Computed values

Compound	Space group	System	Functional	Remark	ΔE<sub>sub</sub> [eV]
RbSb	P2<sub>1</sub>/c	Bi replacing Sb (Bi<sub>Sb</sub>) (8-fold site), 1 in 16	r²SCAN	-	0.21
barium disilicide	C2/m	Ga replacing Si (Ga<sub>Si</sub>) (site 2 of 2), 1 in 16	PET-OMAD-S (machine-learned potential)	-	-0.17
InAsS	P21/m	Te substituting for As, 1 in 8	r²SCAN	-	0.35
Ga<sub>3</sub>In<sub>4</sub>N<sub>7</sub>	Cm	As replacing N (As<sub>N</sub>) (site 6 of 7), 1 in 21	HSE06	-	1.75
AlCoTi<sub>2</sub>	Cm	Ta replacing Ti (Ta<sub>Ti</sub>) (3-fold site), 1 in 18	r²SCAN	doubtful: it includes the strain energy of another functional's geometry	0.20
Ti<sub>3</sub>GeN<sub>2</sub>	P6<sub>3</sub>/mmc	As replacing N (As<sub>N</sub>), 1 in 16	HSE06	-	5.22
Sn<sub>3</sub>La<sub>4</sub>	I-43d	Al replacing Sn (Al<sub>Sn</sub>), 1 in 12	r²SCAN+SOC	-	1.84
ZnAg<sub>2</sub>GeTe<sub>4</sub>	I-4	Ga replacing Ge (Ga<sub>Ge</sub>), 1 in 4	GGA-PBEsol	-	-0.52
WSi	P4/nmm	Bi substituting for Si, 1 in 16	vdW-DF-C09	doubtful: it includes the strain energy of another functional's geometry	4.32
AgNaF<sub>6</sub>	R-3	K replacing Na (K<sub>Na</sub>), 1 in 4	HSE06	doubtful: it includes the strain energy of another functional's geometry	-0.26
Na2Ti3O7-type lithium trititanate	-	Nb replacing Ti (Nb<sub>Ti</sub>) (site 3 of 3), 1 in 12	PET-OMat-S (machine-learned potential)	-	1.64
Ga<sub>5</sub>PAs<sub>3</sub>Sb	R3m	Bi replacing As (Bi<sub>As</sub>) (site 1 of 3), 1 in 12	MACE-MPA-0 (machine-learned potential)	-	1.10
Ga<sub>3</sub>In<sub>2</sub>NiY<sub>3</sub>	P31m	Al replacing Ga (Al<sub>Ga</sub>), 1 in 9	LDA	doubtful: it includes the strain energy of another functional's geometry	-0.04
Cu<sub>2</sub>SiSe<sub>3</sub>	Imm2	Sb replacing Se (Sb<sub>Se</sub>) (next to 3 Cu and 1 Si), 1 in 15	LDA	doubtful: it includes the strain energy of another functional's geometry	1.60
copper indium telluride	I-42d	Cd replacing Cu (Cd<sub>Cu</sub>), 1 in 8	r²SCAN+D3(BJ)-ATM	-	0.32
Ta3Sn	Pm-3n	Ir substituting for Sn, 1 in 8	GGA-PBEsol	-	-1.04
calcium metagermanate wollastonite	P-1	Cd replacing Ge (Cd<sub>Ge</sub>) (site 2 of 3), 1 in 6	r²SCAN+rVV10	doubtful: it includes the strain energy of another functional's geometry	6.63
TeO3	R-3c	Be substituting for Te, 1 in 8	r²SCAN	-	4.71
Al<sub>4</sub>Ga<sub>2</sub>AsSb<sub>5</sub>	Pmm2	Pb replacing Ga (Pb<sub>Ga</sub>), 1 in 8	rev-vdW-DF2	doubtful: it includes the strain energy of another functional's geometry	1.17
Sn<sub>2</sub>NiAuPd	P3m1	Pb replacing Sn (Pb<sub>Sn</sub>) (next to 3 Ni and 3 Pd), 1 in 12	PET-MAD-S 1.6 (machine-learned potential)	-	0.68
RbK3Cu2As2	Pm	Ag substituting for Cu, 1 in 8	HSE06	doubtful: it includes the strain energy of another functional's geometry	-0.03
α-SrSiO3	C2/c	Co substituting for Si (site 2 of 2), 1 in 6	r²SCAN	-	7.29
MgVPd14	P4/mmm	Ag substituting for Pd (site 1 of 5), 1 in 28	r²SCAN+D3(BJ)	doubtful: it includes the strain energy of another functional's geometry	0.03
gold	Im-3m	substitutional Sc atom (Sc<sub>Au</sub>), 1 in 32	HSE06	doubtful	-2.50